First-principles data

| Compound | Space group | System | Method | Remark | Result |
|---|---|---|---|---|---|
| SnAg8 | No. 139 | Pb dopant on an Ag site (next to 10 Ag and 2 Sn), 1 in 24 | OFR2 | doubtful: it includes the strain energy of another functional's geometry | ΔE_sub 0.66 eV |
| RhLi3H4 | No. 63 | - | B3LYP | - | calculated maximum gap around the Fermi energy 1.599 eV; calculated energy separation between the highest filled and lowest empty states 1.599 eV |
| Rh2Si | No. 62 | Ga dopant on a Si site, 1 in 8 | PET-OMat-S (machine-learned potential) | - | ΔE_sub 0.92 eV |
| Ni4Au2Sn7 | C2/m | (001) surface, 8.2 Å film | HSE06 | - | calculated electronic band gap 0.00 eV |
| CoLiNa2H6 | No. 164 | neutral Co antisite on the Li site, 60-atom cell | LDA+U+SOC | - | M_tot per cell 1.997 Bohr magnetons; maximum site-projected spin moment 1.775 Bohr magnetons; maximum magnitude of the site-projected orbital moment 0.121 Bohr magnetons |
| Al2Ti6O | No. 225 | neutral vacant Ti site, 36-atom cell | PBEsol | - | calculated energy separation between the highest filled and lowest empty states 0.000 eV |
| BaAu2SnS4 | I222 | (010) surface, 3.8 Å film | HISS | - | EA 3.51 eV |
| IrHfGe | No. 186 | - | r2SCAN | - | density of states within about 0.2 eV of the Fermi energy 0.565 states/eV per atom |
| Pb2TlLiO6 | No. 146 | Sc dopant on a Pb site (site 2 of 2), 1 in 8 | r2SCAN | - | a 5.566 Å; unit cell dimension c 14.61 Å; average distance from the dopant site to its 6 nearest neighbors 2.138 Å; change in average atomic volume -1.001 % |
| MoNaKO2F4 | No. 129 | - | BEEF-vdW | doubtful: it includes the strain energy of another functional's geometry | formation energy -2.50 eV per atom |
| W2S3Te | No. 10 | ultrathin sheet, 1 layer | HISS | - | calculated smallest direct gap 2.256 eV; reciprocal of the direction-averaged inverse hole effective mass 0.411 m0 |
| CdAg2SiSSe3 | No. 8 | Sb dopant on a Cd site, 1 in 4 | r2SCAN+D4 | - | calculated energy separation between the highest filled and lowest empty states 0.000 eV |